Computed values

S1 Se3 Sn8 Te4 (space group R-3m, No. 166) (constrained to the Pb8SSe3Te4 lattice) was studied in r²SCAN (remark: doubtful: the gap is so narrow that the bands may be crossed or inverted), where its theoretical band gap equals 0.06 eV.
Within PBEsol, MgHfZnGa (space group Pmmm) (on the lattice of MgTiZnGa) is found to have a theoretical band gap of 0.00 eV.
Ga3 In3 P4 Sb2 (space group Cm, No. 8) ((001) biaxial strain, ε = +0.8%) was studied in PBEsol (remark: without LO-TO splitting), where its highest zone-center phonon equals 338 cm⁻¹.
Ge1 Mo2 Si1 Ti2 (space group P4mm, No. 99) (constrained to the Ti2V2GeSi lattice) was studied in PBEsol, where its density of states within about 0.2 eV of the Fermi level equals 0.607 states/eV per atom, its Drude plasma energy (mean over directions) equals 4.891 eV, its Drude plasma energy (in the basal plane) equals 5.543 eV, its Drude plasma energy (along c) equals 3.211 eV, its resistivity times mean free path, ρλ (mean over directions) equals 10.50 10⁻¹⁶ Ω m² and its resistivity times mean free path, ρλ (in the basal plane) equals 8.601 10⁻¹⁶ Ω m².
Br6 Cd1 Cs1 Lu1 (space group P312, No. 149) was studied in HSE06, where its theoretical smallest direct gap equals 4.601 eV.
Within PBEsol, Al3 As4 In2 P1 (space group I-4m2, No. 119) is found to have a volume of 24.3 Å³ per atom.
Ag2 Cd1 Cl6 Sn1 (space group R3, No. 146) was studied in HSE06 (remark: without LO-TO splitting), where its highest zone-center phonon equals 241 cm⁻¹.
Within r2SCAN+rVV10, Bi2 Cd1 O6 Pb1 (space group R3, No. 146) is found to have a volume of 15.0 Å³ per atom.
Within PBEsol, Cu2 Mg1 Sn2 (space group C2/m, No. 12) is found to have a density of states within about 0.2 eV of the Fermi level of 0.297 states/eV per atom.
Within PBEsol, Be1 S3 Zn2 (space group Imm2, No. 44) is found to have an electron effective mass of 0.22 electron masses.
Ag2 Pb1 S2 Se2 Ti1 (space group C2, No. 5) was studied in PET-MAD-S 1.6 (machine-learned potential) (remark: without LO-TO splitting), where its highest zone-center phonon equals 390 cm⁻¹.
Within SevenNet-0 (machine-learned potential), C1 Mo2 N2 Nb2 (space group Imm2, No. 44) (remark: without LO-TO splitting) is found to have a highest zone-center phonon of 559 cm⁻¹.
Within PBEsol, C5 V3 W2 (space group P-6m2, No. 187) is found to have a density of states within about 0.2 eV of the Fermi level of 0.700 states/eV per atom.
Within HSE06, NbRhNi2 (space group P4/mmm) is found to have an elastic Debye temperature of 490.1 K.
Within SCAN, Al3 Ir1 Y3 Zn2 (space group P-62m, No. 189) is found to have a theoretical band gap of 0.00 eV.
Within HSE06, Al1 Ba2 O6 Ta1 (space group Fm-3m, No. 225) is found to have a volume of 12.6 Å³ per atom.
In5As4Sb (space group R3m) was studied in PBEsol, where its formation energy equals -0.15 eV per atom.
Al1 As3 Ga2 (space group P31m, No. 157) was studied in PBEsol (remark: without LO-TO splitting), where its highest zone-center phonon equals 353 cm⁻¹.
Within LDA, Mg2CuAgSb2 (space group P-4m2) is found to have a volume of 20.3 Å³ per atom.
Cd1 Mg1 S3 Sn1 (space group P3m1, No. 156) was studied in LDA, where its volume equals 20.1 Å³ per atom.
As1 Ba1 P1 Ru2 (space group I4mm, No. 107) was studied in PET-OMAD-S (machine-learned potential), where its bulk modulus equals 84 GPa.
Au3 Ca2 (space group P-3m1, No. 164) was studied in PBEsol, where its elastic constant C33 equals 91.13 GPa, its elastic constant C44 equals 8.33 GPa, its Drude plasma energy (mean over directions) equals 4.274 eV, its Drude plasma energy (in the basal plane) equals 4.137 eV, its Drude plasma energy (along c) equals 4.534 eV and its resistivity times mean free path, ρλ (mean over directions) equals 19.18 10⁻¹⁶ Ω m².
Within PET-OMat-S (machine-learned potential), Mn2 Os1 Si1 (space group Pmmm, No. 47) (constrained to the Mn2FeSi lattice) is found to have a lowest optical phonon at the zone centre (negative if imaginary) of 124.4 cm⁻¹.
Nb1 S2 (space group R-3m, No. 166) (at a pressure of 0.5 GPa) was studied in LDA, where its lowest optical phonon at the zone centre (negative if imaginary) equals 236.0 cm⁻¹.
Within PET-OMat-S+D3(BJ) (machine-learned potential), Hf2 S4 Se4 Ti1 Zr1 (space group C2/m, No. 12) is found to have a formation energy of -1.44 eV per atom.
Within PBEsol, chalcopyrite MgSiAs2 (space group I-42d, No. 122) is found to have a formation energy of -0.29 eV per atom.
Within r2SCAN+D3(BJ), scheelite CaWO4 (uniaxial strain ∥ [001]: -1%) is found to have a theoretical band gap of 4.60 eV.
Within CHGNet 0.3.0 (machine-learned potential), CdNb2O6 (space group C2/m) is found to have a bulk modulus of 82 GPa.
Within HSEsol, Cu2 Sc3 (space group I4/mmm, No. 139) (at a pressure of 4 GPa) is found to have a density of states within about 0.2 eV of the Fermi level of 0.784 states/eV per atom.
Within PBEsol, Al1 In1 Li2 S4 (space group I-4, No. 82) is found to have a formation energy of -1.12 eV per atom.
Mo1 S3 Sn1 Te1 (space group P3m1, No. 156) was studied in PBEsol, where its density of states within about 0.2 eV of the Fermi level equals 0.153 states/eV per atom.
Within LDA, Cr1 Cu2 S4 (space group P-42m, No. 111) is found to have a volume of 18.6 Å³ per atom.